Calculated properties

[HISS] vanadium tungsten boride (VW2B2) in P4/mbm, hafnium-on-vanadium substitution, on 1 of 6 sublattice sites: average DOS within approximately ±0.4 eV of the Fermi level = 0.291 states/eV per atom
[HISS+SOC] cesium gold fluoride (CsAu2F7) in C2/c, (001) surface, film 6.3 angstroms in thickness: conduction band minimum below the vacuum level = 4.58 eV
[DFT-r2SCAN] Hf2IrAl8 in P4/mmm: unit cell dimension a = 4.146 Å, c-axis lattice parameter = 10.76 Å, mass density = 6.870 g/cm³, average nearest-neighbor distance = 2.698 Å, average distance from Hf to its 12 nearest neighbors = 2.899 Å
[MACE-MPA-0 (machine-learned potential)] Ag2SnBiTe4 in P2/m, Si substituting for Bi, 1 in 4: energy of substitution = 1.04 eV
[MS0] cesium gallium selenide (CsGaSe2) in C2/c, indium-on-gallium substitution, on 1 of 8 sublattice sites (remark: doubtful: it includes the strain energy of another functional's geometry): energy of substitution = 0.31 eV
[DFT-r2SCAN] rubidium chromium iodide (RbCrI3) in P-1, neutral vacancy on the rubidium sublattice, simulation box of 30 atoms: net spin magnetic moment per cell = 23 μ_B, largest local spin magnetic moment μ_spin = 3.732 μ_B
[DFT-PBEsol] RhPt4 intermetallic in R-3m, (10-11) surface, film 7.1 angstroms in thickness: WF = 5.63 eV
[HISS] BeGePAs in I212121: computed largest gap near EF = 1.702 eV, computed occupied-unoccupied gap = 1.702 eV
[DFT-HSE06] TaNbCo5Ni intermetallic in P4/mmm: average DOS within approximately ±0.4 eV of the Fermi level = 0.435 states/eV per atom
[DFT (LDA)] niobium rhodium sulfide (Nb2RhS6), neutral vacancy on the rhodium sublattice in a sheet, simulation box of 45 atoms: WF = 6.18 eV
[DFT-PBEsol] W2IrPt in P4/mmm, (110) surface, 3.9 Å film (remark: doubtful): average DOS within approximately ±0.2 eV of the Fermi level = 0.640 states/eV per atom
[DFT-r2SCAN] Sc2RhGa8 intermetallic in Cmmm, tantalum-on-scandium substitution, on 1 of 6 sublattice sites: average DOS within approximately ±0.4 eV of the Fermi level = 0.310 states/eV per atom